Computed values

cassiterite (SnO2), Ga_{Sn}-H_{i} complex, charge +1, spin 1/2, about C1 symmetry, nucleus: Sn with 6 O at 2.02 to 2.18 Å, 2.18 Å from the atom with the most spin | HSE (remark: the isotropic part lacks core polarization) | A(¹¹⁹Sn) principal value (smallest in magnitude) 99.7 MHz | A(¹¹⁹Sn) principal value (middle in magnitude) 106 MHz | tin-119 hyperfine tensor eigenvalue with the largest absolute value 121 MHz
alpha-quartz SiO2 in P3221, Al on Si's site next to Sn on Si's site, charge +1, spin 1, about C1 symmetry, nucleus: Sn with 4 O at 1.87 to 2.05 Å, part of the defect, 2.05 Å from the atom with the most spin | HSE (remark: HSE06, which gave the structure, may spread the hole too far; the isotropic part lacks core polarization) | A(¹¹⁹Sn) principal value (smallest in magnitude) 77.1 MHz | A(¹¹⁹Sn) principal value (middle in magnitude) 79.4 MHz | tin-119 hyperfine tensor eigenvalue with the largest absolute value 91.9 MHz
baddeleyite-type HfO2, Sn_{Hf}-Zr_{Hf} complex, charge -1, spin 1/2, about C1 symmetry, nucleus: Sn with 6 O at 2.07 to 2.36 Å, part of the defect and with the most spin | HSE (remark: this charge is never the stable one; the isotropic part lacks core polarization) | A(¹¹⁹Sn) principal value (smallest in magnitude) -25619 MHz | A(¹¹⁹Sn) principal value (middle in magnitude) -25628 MHz | tin-119 hyperfine tensor eigenvalue with the largest absolute value -25830 MHz